tetragonal VTa8 (space group I4/mmm, no. 139); SevenNet-l3i5 (machine-learned potential); elastic tensor component C44: 15.44 GPa; Poisson's ratio (Hill): 0.445; speed of sound (longitudinal, polycrystalline): 3.773 km/s; polycrystalline shear wave velocity: 1.185 km/s; Debye characteristic temperature from elastic data: 153.6 K
monoclinic In2Si2O7 (space group C2/m, no. 12), +0.8% strain applied along the [001] axis; DFT-LDA; theoretical Eg: 2.79 eV
tetragonal Li2AgPSe4 (space group I-42m, no. 121); SCAN0; theoretical smallest direct gap: 3.744 eV
Cr2WCo5 (space group Cmmm); DFT (PBEsol); net magnetization: 0.04 μB per atom